Sc2Se3 (scandium(III) selenide) in P2_1/m, No. 11 by hybrid DFT (HSE06) → calculated band gap Eg 1.87 eV [experiment: Sc2Se3 (Fddd): band gap = 2.13 eV]
Ta4Ir5 in I4/mmm by optPBE-vdW → D(E) averaged from about 0.4 eV below to about 0.4 eV above EF 0.650 states/eV per atom
Zn2CdHgAs8 in C222 by DFT (r2SCAN) → avg. distance from Hg to its 4 NNs 2.753 Å
tetragonal diplatinum silicide by hybrid DFT (HSE06) → D(E) averaged from about 0.4 eV below to about 0.4 eV above EF 0.214 states/eV per atom
RbCsO in R3m, No. 160 by DFT-LDA → conduction-band effective mass 0.34 mₑ
InBSb2 in P3m1, No. 156 by MS-B86bl → D(E) averaged from about 0.4 eV below to about 0.4 eV above EF 0.260 states/eV per atom
(0 1 0) Ba2SbSnP surface in P2_1/m, No. 11, 9.2 Å thick film by HSEsol → IP 3.82 eV
wurtzite-stannite CZGS, B(Ge) center, 1/4 substitution by MACE-MPA-0 (machine-learned potential) → substitution energy E_sub 0.26 eV
(1 0 0) Co2DyGe2 surface in I4/mmm, No. 139, 3.9 Å thick film by DFT (PBEsol) → electron work function 4.25 eV
LiZnPO4 (lithium zinc phosphate) in I-4, No. 82 by DFT (r2SCAN) → a-axis lattice constant 4.710 Å, lattice parameter c 7.424 Å
(0 1 0) Sn6CuLa2 surface in Amm2, No. 38, 8.9 Å thick film by r²SCAN+SOC → surface energy σ 0.77 J/m2
ZnPS3, 2D sheet by DFT (PBEsol) → CBM depth below vacuum 3.44 eV
CuCo3Nb2 in Ama2, No. 40 by DFT (PBEsol) → D(E) averaged from about 0.4 eV below to about 0.4 eV above EF 1.408 states/eV per atom, DOS spin polarization near EF -1.88 %, GH 96.17 GPa, E_VRH 253.7 GPa, maximum local spin moment 0.291 μ_B, isotropic Poisson ratio (VRH) 0.319
(1 1 1) Ni6Y2B surface in Fm-3m, No. 225, 13.4 Å thick film by MACE-MPA-0 (machine-learned potential) → surface energy σ 1.35 J/m2
Sn3TaS4Se4 in Pm, No. 6, 2D sheet, 2 ML by r²SCAN+D3(BJ) → calculated band gap Eg 0.00 eV
(0 1 0) Bi2Sr2O2Se3 surface in C2/m, No. 12, 4.1 Å thick film by hybrid DFT (HSE06) → calculated direct gap Eg,dir 3.080 eV